RPBE run on LuRu3B2 [P6/mmm, #191] (remark: the lattice has imaginary phonons at 295 K in one or more functionals) finished: a = 5.5047 Å, c = 3.0341 Å [expt.: a = 5.439 Å (hexagonal CeCo3B2 type)]
r²SCAN run on wurtzite GaN [P63mc], P on N's site next to interstitial F, charge +1, atom: Ga with 4 N at 1.89 to 2.42 Å and 1 F at 1.94 Å, 1.9 Å from the defect finished: ground-state q_Bader(Ga) = 1.67 e, Δq_Bader(Ga) relative to the pristine bulk = 0.06 e
HSE06 (partly with r2SCAN force constants) + T-matrix and Boltzmann transport run on c-BP, interstitial O atom (O_i), BTE-RTA at 300 K, neutral defect density of 1e20 cm^-3 (remark: the same calculation in r2SCAN missed its lab check; from a small supercell, whose images affect the defect strongly) finished: 50% accumulation frequency of the lattice thermal conductivity = 4.1 THz, mean free path below which phonons carry 50% of the heat = 430 nm
GGA-PBEsol run on Pt2Al [Pmma], r2SCAN structure, axes b < c < a finished: v_F (Fermi-surface average) = 3.48 ×10⁵ m/s
DD-PBE0 on HSE06 geometries run on rutile SnO2, N-for-O substitution (NO), charge 0, spin 1/2, about C2v symmetry, nucleus: Sn with 5 O at 2.05 to 2.08 Å and 1 N at 2.11 Å, 2.11 Å from the atom with the most spin, mean of 2 alike finished: spin density integrated over the atom's Voronoi cell = -0.005 electrons
r2SCAN on r2SCAN+rVV10 geometries run on bare (111)-oriented iridium surface, reacted SF4 (split into F3S (on Ir) and F (on Ir)), adsorbate coverage of 0.98 per nm² (remark: other products may be lower) finished: electron work function (EWF) with adsorbate = 6.34 eV
r2SCAN+rVV10 run on amorphous SiO2 with a surface Si-CH3 density of 4.1 nm⁻², etch step (*O)3Si(CH3) + HF(g) → (*O)3SiF + CH4(g) (HF replacing CH3), scission of the 1.84 Å bond at the Si with starting bonds Si-O 1.61, 1.64, 1.66 Å and Si-C 1.84 Å, in-plane cell area 1.45 nm² (remark: this method missed its lab check on barriers; may include the release of crowding strain; one patch of a glass that a learned potential made; one site of one small amorphous model) finished: activation energy from the adsorbed state = 1.97 eV, relative TS energy (separated reactants = 0) = 1.54 eV, activation energy of the reverse reaction starting from the adsorbed products = 3.36 eV
HSE06//r2SCAN+rVV10 run on H/In2O3(111) (bixbyite, 2.3 atoms nm⁻² adsorbed on the clean surface), reaction 1/2 H2(g) → H(surface), 1.78 nm² surface cell (remark: not checked against measurements; electrons probably enter the slab's conduction band, so it's sensitive to the cell and method; its electronic state is in doubt) finished: average reaction energy from zero to this coverage = -0.54 eV
rev-vdW-DF2//r2SCAN+rVV10 run on amorphous HfO2 surface with an OH density of 6.7 nm⁻², reaction CH3S* + H* → MeSH at a full inhibitor layer of methanethiol (bound by MeSH + OH* → CH3S* + H2O; 3.3 per nm²), 1.19 nm² supercell (remark: r2SCAN+rVV10 missed its lab check on layers' densities and losses; one patch of a glass that a learned potential made) finished: reaction energy to the adsorbed products = 0.72 eV, reaction energy to the separated products = 1.98 eV, desorption energy of the gaseous by-product = 1.26 eV
rev-vdW-DF2//r2SCAN+rVV10 run on bare W(110), reaction Si(nBu)(OH)3 → C4H11O3Si* + H* (by C-H scission; Si(nBu)(OH)3 = butyltrihydroxysilane), 1.13 nm² cell (remark: r2SCAN+rVV10 missed its lab check on barriers; crowded by its periodic images; the adsorbed molecule has a nearly broken bond) finished: activation barrier from the adsorbed state = 0.84 eV
PBE0-D3(BJ) on r2SCAN+rVV10 geometries run on amorphous SiO2 containing one OH for every six silicon atoms (simulated as Si36O75H6), reaction Si-OH + H2O → Si-OH + H2O of one molecule with one Si-OH bond, single typical site, bond length 1.62 Å, target Si coordination: 4 O, leaving O coordination: 1 H and 1 Si, angle to the bond at O: 118° (remark: the same calculation in r2SCAN+rVV10 missed its lab check on reaction energies; the glass is a bond-switching model; an exchange, so it measures only a rearrangement of the glass) finished: energy change on reaction (starting from the free gas and the empty glass, by-product lost to the gas phase, negative if energetically favoured) = -0.01 eV
ωB97M-V//ωB97X-D3(BJ) run on the gas-phase dissociation WCl5(NCO)⁺ → WCl4(NCO)⁺ + Cl (remark: not checked against measurements) finished: D(0 K) = 0.53 eV
r2SCAN-D4/SMD//B3LYP-D4 run on Si–N bond cleavage in the silicon nitride cluster model Si(NH2)3-N(SiH3)2 by HF with acetic acid in aqueous solution, extra explicit H2O: 3, etchant: 1 mol/L, preassociated, mechanism: associative (remark: this method missed its lab check; in ωB97M-V/SMD it lies below a neighboring minimum, so is no barrier from that side) finished: G(TS2) − G(separated reactants) for H transfer at 25 °C = -58.6 kJ mol⁻¹, free energy of the H-transfer transition state TS4 relative to the isolated reactants at 25 °C = -67.4 kJ mol⁻¹
scalar-relativistic PBE0 run on an isolated pair of neutral Co and Br atoms, lowest electronic state found, relative to the separate atoms (remark: not checked against measurements) finished: interaction energy at a separation of 2 Å = -2.807 eV
r²SCAN run on a-InGaZnO4 (cooling rate 3 K/ps), Zn atom (bonded to 4 O; 3.93 Å from the defect) at an O vacancy (charge 0; the missing O was bonded to 1 Ga and 3 Zn; nearest metals Ga at 1.6 Å, Zn at 1.8 Å, Zn at 1.8 Å, Zn at 3.1 Å and Ga at 3.4 Å) (remark: not checked against measurements; a learned potential made the glass; with the core hole its sign may differ) finished: initial-state Zn 1s core-level binding energy shift relative to the Zn average in the defect-free film = -0.10 eV, Zn 1s binding energy shift without final-state effects, relative to the same atom in the absence of the defect = -0.13 eV
CCSD(T)//ωB97X-D3(BJ) run on the gas-phase dissociative ionization e⁻ + SrH2 → SrH + H⁺ + 2 e⁻ (remark: not checked against measurements) finished: thermochemical onset at 0 K = 15.98 eV
r2SCAN + transition-state theory run on an O vacancy in amorphous In-Ga oxide (In:Ga = 3:1), 180-atom sample no. 6 (remark: a learned potential made the glass; not checked against measurements; corrected for the glass's own relaxation) finished: log10(D [cm²/s]) (q = +2, T = 100 °C) = -17.5, log10(D [cm²/s]) (q = +2, T = 200 °C) = -13.9, log10(D [cm²/s]) (q = +2, T = 300 °C) = -11.6, log10(D [cm²/s]) (q = +2, T = 400 °C) = -10.0
scalar-relativistic r2SCAN run on Ge + Pd system (two neutral atoms in free space), most stable electronic state found within the spin-unrestricted approach finished: expectation value of the total spin-squared operator S² at r = 1.3 Å = 2.01, expectation value of the total spin-squared operator S² at r = 1.4 Å = 0.00, expectation value of the total spin-squared operator S² at r = 1.5 Å = 0.00, expectation value of the total spin-squared operator S² at r = 1.6 Å = 0.00, expectation value of the total spin-squared operator S² at r = 1.8 Å = 0.00, expectation value of the total spin-squared operator S² at r = 2 Å = 0.00
harmonic transition-state theory on rev-vdW-DF2 run on *TiBr3 → *TiBr2 + *Br on C54-TiSi2(111) (Si-terminated) (remark: this method missed its lab check on barriers) finished: log₁₀ of the forward rate constant k_f (s⁻¹) at 200 °C = 10.8, log₁₀ of the forward rate constant k_f (s⁻¹) at 300 °C = 11.0, log₁₀ of the forward rate constant k_f (s⁻¹) at 400 °C = 11.2, log₁₀(k_−1/s⁻¹), reverse step, per site with θ = 1 for each reacting adsorbate, T = 300 °C = 10.7
r2SCAN+rVV10 run on single Fe atom on freestanding monolayer 1H-WS2 with one W and its six coordinating S atoms removed, at its adsorption site finished: Bader charge on the Fe atom = 0.38 e, Hirshfeld moment on Fe = 3.48 Bohr magnetons, total spin moment of the cell = 2 Bohr magnetons, minimum Fe–W separation = 2.98 Å
LDA on rescaled PBEsol geometries run on Al3Sc, B step (close-packed, with a triangular microfacet) on the (111) surface, L12 structure, unreconstructed, one layer high, from the vicinal (221) surface with terraces 8.3 Å wide, lowest-energy edge termination in PBEsol at midway chemical potentials, whose least coordinated atom is Sc with 7 neighbours, with 0.33 more Sc atoms per period than the crystal and its terraces would have (remark: such dipoles came out smaller than the few measured ones) finished: dipole moment per step-edge period μ_step (positive for a work function decrease) = 0.499 D
transition-state theory on r2SCAN+rVV10 with PBEsol's prefactor run on one Mo adatom at the triangular-microfaceted B step of the Pt(111) surface (remark: this method missed its lab check on barriers; the adatom is metastable, as it's lower once it enters or rearranges the surface; the slab's magnetism may be an artefact; the prefactor is assumed, and may be tenfold off; only a scale, as the barrier is under 3 kT) finished: k_ex,down per path (T = 400 °C) = 2.7e+11 s⁻¹
ωB97M(2)//PBE0-D3(BJ) run on gas-phase reaction AsH2(iPr) → AsH3 + propene (remark: not checked against measurements) finished: enthalpy of activation at 298 K (one step) = 268.6 kJ mol⁻¹
ωB97M-V//ωB97X-D3(BJ) run on gaseous SiFBr, name: bromofluorosilylene finished: vertical ionization potential = 10.21 eV, AIE = 9.88 eV